Simulation summary

According to HSE06+D3, C$_{4}$H$_{6}$O$_{2}$ in Fdd2, orthorhombic (at 8 GPa) has a longest distance from H to its first shell of neighbours of 1.087 Å and a change in volume of -22.63 %. According to DSH, C$_{3}$H$_{6}$N$_{8}$ in P-1, triclinic (at 4 GPa) has a calculated band gap of 6.5 eV. According to r2SCAN meta-GGA, Cs$_{4}$ZnCdSb$_{2}$H$_{2}$ in Pm, monoclinic (-1% strain applied along the [001] axis) has an electron effective mass of 0.40 m_e. According to DFT (PBEsol), Cs2AgCuBr6 in I4/mmm has a bulk modulus of 17 GPa. According to r2SCAN meta-GGA, BaMnAlIn2 in P4/mmm has a lowest optical phonon at the zone centre (negative if imaginary) of 69.05 cm⁻¹. According to WC, KLaFeCl$_{6}$ in P312, trigonal (remark: doubtful: it includes the strain energy of another functional's geometry) has a formation energy of -1.9 eV/atom. At the TM level, Zr$_{5}$In$_{2}$Sn in I4/mmm, tetragonal (remark: doubtful: it includes the strain energy of another functional's geometry) shows a formation energy of -0.5 eV/atom. According to HSE06 hybrid DFT, ErAlSi$_{2}$ in P-3m1, trigonal has a density of states within about 0.2 eV of the Fermi level of 0.265 states/eV per atom, a spin polarisation near the Fermi level of -4.90 % and a largest spin moment on one atom of 3.022 μB. According to optPBE-vdW, Hf$_{2}$ZrTaS$_{8}$ in P3m1, trigonal (at 8 GPa) has a calculated band gap of 0.0 eV. At the HSE06 hybrid DFT level, Pd7Sn in Fm-3m (remark: doubtful: it includes the strain energy of another functional's geometry) shows a formation energy of -0.4 eV/atom. At the r2SCAN meta-GGA level, Ba$_{2}$WO$_{5}$ in Pnma, orthorhombic ((001)-plane biaxial strain: +1%) shows a volume of 16 Å³/atom. At the DFT (PBEsol) level, Fe5Pd in P-3m1 shows a lowest optical phonon at the zone centre (negative if imaginary) of 29.36 cm⁻¹.